Compound; Symmetry; System; Functional; Remark; Result; experimental value
scheelite-type yttrium vanadate(001) surface; -; 8.5 Å film; revPBE; -; E_vac − E_CBM 4.35 eV; -
monoclinic GeSn₄SiN₈; Pm; -; PET-OMAD-S (machine-learned potential); -; cell volume per atom 14.7 Å3/atom; -
rhombohedral ScZnInO₄(112̄0) surface; R3m; 6.8 Å film; r2SCAN meta-GGA; -; theoretical E_g^dir 2.356 eV; -
rhombohedral Li₆SbAs; R3̄m; neutral arsenic vacancy, 32-atom cell, from the pure elements; DFT (PBEsol); -; formation energy 3.65 eV; -
α-Zr; P63/mmc; (10-10) surface, 5.5 Å film; PET-OMAD-S (machine-learned potential); doubtful: the cell's symmetry or starting geometry may have kept it from a lower structure; surface energy per unit area 1.63 J m-2; Zr (α (hcp), P63/mmc): mean surface energy = 1.9 J/m²
trigonal Zn₆SSe₄Te; P3m1; neutral selenium vacancy (site 3 of 4), 36-atom cell, from the pure elements; PBE+D3(BJ); doubtful: it includes the strain energy of another functional's geometry; formation energy 3.31 eV; -
CdSnPAs; R3m; -; DFT (PBEsol); -; "lattice constant a 4.247 Å; unit-cell parameter c 20.61 Å"; -
Ti3MoAl8; Imm2; neutral Al vacancy (site 7 of 8), 24-atom cell; DFT (PBEsol); -; "average nearest-neighbor outward relaxation at the defect site -0.005 Å; maximum host-atom displacement 0.173 Å"; -
monoclinic Pb₄S₂SeTe; Cm; -; PET-MAD-S 1.6 (machine-learned potential); -; E_form -0.63 eV/atom; -
monoclinic CoPtNi₂Si₄; P2₁/m; -; PET-OMat-S (machine-learned potential); -; E_form -0.54 eV/atom; -
trigonal Mo₂S₂SeTe; P3m1; neutral tellurium vacancy, 24-atom cell, from the pure elements; PBE+D3(BJ); -; formation energy 1.91 eV; -
wurtzite zinc telluride(112̄0) surface; -; 10.7 Å film; AM05; -; E_vac − E_CBM 3.06 eV; ZnTe (cubic, F-43m): electron affinity = 3.5 eV
Ag (elemental silver); -; -; RPBE; -; bulk modulus 74 GPa; bulk modulus = 101 GPa (fcc, 298 K)
monoclinic AlNbN₂Br₂; Pm; -; PET-OMAD-S+D3(BJ) (machine-learned potential); -; E_form -1.00 eV/atom; -
cubic La₄MgZn₃; Im3̄m; -; PET-MAD-S 1.6 (machine-learned potential); -; "shear sound speed (polycrystalline) 1.555 km s⁻¹; elastic Debye temperature θ_D 172.2 K"; -
Be2GaTi3; P-3m1; neutral Ga-on-Be antisite, 36-atom cell, from the pure elements; SevenNet-l3i5 (machine-learned potential); -; formation energy -0.45 eV; -